Si lattice diffusion in bcc Mo; r2SCAN (remark: this method missed its lab check); substitutional silicon energy relative to the most stable silicon state there 0.00 eV; relative stability of the Si_Mo–V_Mo pair (energy above the most stable Si state there) 2.87 eV